With EAM (force field), we obtain for trigonal ZrTa (space group P3̄m1, no. 164) (remark: doubtful: it relaxed to a cell whose proportions differ from the given one's by over 8%) a bulk modulus of 111 GPa. With SevenNet-0 (machine-learned potential), we obtain for tetragonal Hg₂SSe (space group P4/mmm, no. 123) a bulk modulus of 54 GPa. With DFT (PBEsol), we obtain for Pb3SeTe2 (space group P-6m2) a bulk modulus of 46 GPa. Calculations on cubic RuNiAl₂ (space group Fm3̄m, no. 225) with DFT (PBEsol) yield a bulk modulus of 196 GPa. Calculations on orthorhombic WRu₃ (space group Pmmm, no. 47) with DFT (PBEsol) yield a bulk modulus of 337 GPa. With PET-OMAD-S (machine-learned potential), we obtain for rhombohedral AgCuCl₂ (space group R3m, no. 160) a bulk modulus of 46 GPa. With AM05, we obtain for PbGe (space group F-43m) (on the lattice of SnGe) a bulk modulus of 64 GPa. With DFT-LDA, we obtain for tetragonal CdHgS₂ (space group P4̄m2, no. 115) a bulk modulus of 68 GPa. With MACE-MPA-0 (machine-learned potential), we obtain for trigonal CsRbCl₂ (space group P3̄m1, no. 164) a bulk modulus of 12 GPa. With GFN1-xTB (tight binding), we obtain for orthorhombic NbWMo₂S₈ (space group Pmm2, no. 25) a bulk modulus of 55 GPa. With PET-OMat-S (machine-learned potential), we obtain for Cd5HgSTe5 (space group Cm) a bulk modulus of 36 GPa. With DFT (PBE), we obtain for cubic CsHgCl₃ (space group Pm3̄m, no. 221) a bulk modulus of 28 GPa. Calculations on trigonal B₃NP₂ (space group P3m1, no. 156) with PET-MAD-S 1.6 (machine-learned potential) yield a bulk modulus of 203 GPa. With PBE+U, we obtain for ZnSe a bulk modulus of 57 GPa. In the lab, ZnSe (F-43m) shows a bulk modulus of 61.8 GPa. Calculations on tetragonal HgCd₄Te₅ (space group I4̄, no. 82) with Stillinger-Weber (force field) yield a bulk modulus of 43 GPa. With PET-OMAD-S (machine-learned potential), we obtain for trigonal HfNbCN (space group P3m1, no. 156) a bulk modulus of 265 GPa.